DFT results

## C1 O4 Si1 (space group P2, No. 3), (010) biaxial strain, ε = -3.6%
PBEsol results
mean in-plane normal stress in the tension-positive convention: -10.16 GPa

## InGa3As4 (space group P-43m), +2.4% biaxial strain in the (001) plane
PBEsol results
mean in-plane normal stress in the tension-positive convention: 2.153 GPa

## Ag3CuIn8 (space group C222), -1.5% biaxial strain in the (001) plane
PBE results
mean in-plane normal stress in the tension-positive convention: -2.071 GPa

## MgLu2S4 (space group Fd-3m), +3.6% biaxial strain in the (001) plane, other dimensions held
PBEsol results
mean in-plane normal stress in the tension-positive convention: 4.825 GPa

## As1 F1 Sr2 (space group P4/mmm, No. 123), (001) biaxial strain, ε = -2%
PBEsol results
mean in-plane normal stress in the tension-positive convention: -3.244 GPa

## Pt2NCl (space group P-4m2), -1.6% biaxial strain in the (001) plane
PBE results
mean in-plane normal stress in the tension-positive convention: -2.463 GPa

## Ag2PdP2O7 (space group C2/c), -1% biaxial strain in the (010) plane
LDA results
mean in-plane normal stress in the tension-positive convention: -0.286 GPa

## ordered HgS₀.₅Se₀.₅ (space group P3m1, No. 156), (0001)-plane biaxial strain: -3.6%, cell clamped out of plane
PBEsol results
mean in-plane normal stress in the tension-positive convention: -5.080 GPa

## Ga1 In1 N6 Sc4 (space group C2/m, No. 12), (001) biaxial strain, ε = -3%
PBE results
mean in-plane normal stress in the tension-positive convention: -12.18 GPa

## As2 In8 P3 Sb3 (space group Pm, No. 6), (100) biaxial strain, ε = +3%
PBEsol results
mean in-plane normal stress in the tension-positive convention: 2.857 GPa

## spinel cobalt orthosilicate, (001) biaxial strain, ε = +3%
PBE results
remark: doubtful
mean in-plane normal stress in the tension-positive convention: 7.944 GPa

## CuIn4AuSn4 (space group C2), +1.5% biaxial strain in the (001) plane
PBEsol results
mean in-plane normal stress in the tension-positive convention: 1.332 GPa

## Ga4 La1 Pt4 Y1 (space group P4mm, No. 99), (001) biaxial strain, ε = +2%
r2SCAN results
mean in-plane normal stress in the tension-positive convention: 0.907 GPa

## Al1 Cu3 In2 O6 (space group C2/m, No. 12), (010) biaxial strain, ε = +3%
PBEsol results
mean in-plane normal stress in the tension-positive convention: 9.372 GPa

## Bi2 Fe1 O6 Ru1 (space group R3, No. 146), (0001)-plane biaxial strain: +3%, cell clamped out of plane
MACE-MPA-0 (machine-learned potential) results
mean in-plane normal stress in the tension-positive convention: 5.233 GPa

## Ni2B (space group I4/mcm), +2% biaxial strain in the (100) plane, other dimensions held
PBE results
remark: doubtful
mean in-plane normal stress in the tension-positive convention: 10.08 GPa

## RbCuAlN2 (space group P-4m2), -1% biaxial strain in the (001) plane
PBE results
remark: doubtful
mean in-plane normal stress in the tension-positive convention: -1.563 GPa

## BaCuPbO4 (space group I4mm), +2.25% biaxial strain in the (100) plane
PBEsol results
remark: doubtful
mean in-plane normal stress in the tension-positive convention: 3.321 GPa

## Mo1 Te8 V2 W1 (space group Pmm2, No. 25), (010)-plane biaxial strain: +1.5%, cell clamped out of plane
rev-vdW-DF2 results
mean in-plane normal stress in the tension-positive convention: 2.083 GPa

## ordered Sn₀.₂Si₀.₃Ge₀.₅ (space group I4̄m2, No. 119), (001)-plane biaxial strain: +2.4%, cell clamped out of plane
rSCAN results
mean in-plane normal stress in the tension-positive convention: 3.545 GPa

## Al2 Cu6 Ga1 In3 O12 (space group P3̄1m, No. 162), (0001)-plane biaxial strain: +2%, cell clamped out of plane
PBE results
remark: doubtful
mean in-plane normal stress in the tension-positive convention: 5.118 GPa

## Hf1 O6 Sr2 Ti1 (space group Fm3̄m, No. 225), (001)-plane biaxial strain: +2.4%, cell clamped out of plane
PBE results
mean in-plane normal stress in the tension-positive convention: 8.473 GPa

## As1 Ga3 Sb2 (space group I4̄m2, No. 119), (001)-plane biaxial strain: +3%, cell clamped out of plane
LDA results
mean in-plane normal stress in the tension-positive convention: 3.566 GPa

## Nb1 O6 Ru1 Sr2 (space group P4/mmm, No. 123), (001) biaxial strain, ε = -3%
PBE results
mean in-plane normal stress in the tension-positive convention: -13.69 GPa